transition-state theory on r2SCAN+rVV10 (no better than guessing on published processes) run on bare Co(0001) versus amorphous HfO2 with 6.7 OH per nm², initial uptake of tetrakis(dimethylamido)hafnium after the inhibitor 3-hexyne (100 Pa; a layer with a one-molecule gap in each cell wherever it stays), precursor at 10 Pa (remark: this method missed its lab check on sticking probabilities; first steps on ideal surfaces, not a film's selectivity; one patch of a glass that a learned potential made; this approach missed its lab check on selectivity; uptake on Co(0001) is rough) finished: lg of the substrate-to-substrate uptake rate ratio, Co(0001) divided by HfO₂, T = 150 °C = -12.3, lg of the substrate-to-substrate uptake rate ratio, Co(0001) divided by HfO₂, T = 250 °C = -11.7, lg of the substrate-to-substrate uptake rate ratio, Co(0001) divided by HfO₂, T = 350 °C = -11.3